Simulation summary

Cd3 Mg2 S4 Te1 (space group I-4m2), fluorine at the sulfur position (FS), site 4f at 0 0.5 0.64
functional: HSE06
(-/+) thermodynamic transition level above the valence band edge: 1.46 eV
(-/+) thermodynamic transition level below the conduction band edge: 0.31 eV